According to r2SCAN with hybrid band edges, the a-Tb0.9Hf0.1O1.55/Ga2AsP interface (remark: a learned potential made the glass; this method failed its lab check; 4f levels left out) has a conduction band offset (barrier for electrons) of 1.497 eV and a valence band offset (barrier for holes) of 2.395 eV.
At the r2SCAN+rVV10 with HSE06 band edges level, tetragonal CoSn2(101) on orthorhombic Cu2HgSiSe4(010) (remark: this method failed a lab check: a barrier's change between two metals on one substrate) shows an E_c − E_F at the interface of -0.04 eV and an E_F − E_v at the interface of 1.08 eV.
According to r2SCAN+rVV10 with HSE06 band edges, Ni(111) on top of CaF2(110) (fluorite type) has an E_c − E_F at the interface of 4.32 eV.
At the r2SCAN+rVV10 with HSE06 band edges level, cubic LaH2(111) on orthorhombic AlGaN2(010) [wurtzite (10-10)] (remark: this method failed a lab check: a barrier's change between two metals on one substrate) shows an E_c − E_F at the interface of 1.73 eV and an E_F − E_v at the interface of 2.66 eV.
According to r2SCAN with HSE06 band edges, a ScNi2Ga/Cd2SeTe(001) stack (remark: this method failed its lab check) has an E_c − E_F at the interface of -0.36 eV and an E_F − E_v at the interface of 1.46 eV.
According to r2SCAN with HSE06 band edges, an In/AlGaN2(000-1) stack (remark: this method failed its lab check) has an E_c − E_F at the interface of 2.54 eV and an E_F − E_v at the interface of 1.65 eV.
According to r2SCAN+rVV10 with HSE06 band edges, Pt3Sn(111) on top of AlF3(01−12) (rhombohedral trifluoride type) has an E_c − E_F at the interface of 2.26 eV.
At the r2SCAN+rVV10 with HSE06 band edges level, tetragonal Sn(110) on monoclinic Ag2ZnSiS4(010) (remark: this method failed a lab check: a barrier's change between two metals on one substrate) shows an E_c − E_F at the interface of 1.43 eV and an E_F − E_v at the interface of 1.55 eV.
At the r2SCAN with HSE06 band edges level, a WN/6H-SiC(000-1) stack (remark: this method failed its lab check) shows an E_c − E_F at the interface of 0.28 eV and an E_F − E_v at the interface of 2.62 eV. As measured, WN on SiC (4H) has a Schottky barrier for electrons of 0.91 eV (n-type, before anneal).
According to r2SCAN with hybrid band edges, amorphous In0.6Si0.4O1.7 on GaN (remark: a learned potential made the glass; this method failed a lab check: barrier for electrons) has a conduction band offset (barrier for electrons) of 0.075 eV.
According to r2SCAN+rVV10 with HSE06 band edges, Fd-3m LiZn(111) on Pbca HfO2(010) (remark: this method failed a lab check: a barrier's change between two metals on one substrate) has an E_c − E_F at the interface of 0.97 eV and an E_F − E_v at the interface of 5.04 eV.
According to r2SCAN+rVV10 with HSE06 band edges, cubic YAg(110) on monoclinic As2S3(010) (remark: this method failed a lab check: a barrier's change between two metals on one substrate) has an E_c − E_F at the interface of 1.18 eV and an E_F − E_v at the interface of 1.52 eV.
At the r2SCAN+rVV10 with HSE06 band edges level, cubic VRh3(100) on cubic VFeSb(100) (remark: this method failed a lab check: a barrier's change between two metals on one substrate) shows an E_c − E_F at the interface of 0.69 eV and an E_F − E_v at the interface of 0.76 eV.
At the r2SCAN with HSE06 band edges level, Ti5Si3 on Si(110), with segregated Zr (remark: this method failed its lab check) shows an E_c − E_F at the interface of 0.26 eV and an E_F − E_v at the interface of 0.86 eV.
According to r2SCAN with HSE06 band edges, an ErAu/6H-SiC(0001) stack (remark: this method failed its lab check; 4f levels left out) has an E_c − E_F at the interface of 1.19 eV and an E_F − E_v at the interface of 1.72 eV.
According to r2SCAN+rVV10 with HSE06 band edges, cubic Nb(110) on monoclinic BeP2(11-1) (remark: this method failed a lab check: a barrier's change between two metals on one substrate) has an E_c − E_F at the interface of 0.77 eV and an E_F − E_v at the interface of 0.78 eV.